DFT results

With rev-vdW-DF2, we obtain for Hf2Ta3Pt (space group R-3m) a volume of 19 Å³/atom. With hybrid DFT (HSE06), we obtain for LiCu2SbS4 (space group I-42m) (remark: without LO-TO splitting) a highest zone-center phonon frequency of 368 cm-1.